## delta-Ni2Al3 (P-3m1), (01-12) surface, no spin
r²SCAN results
workfunction: 4.76 eV

## Ba3(AsO4)2 (R-3m)
r2SCAN+rVV10 results
net spin moment: 0.00 μ_B/atom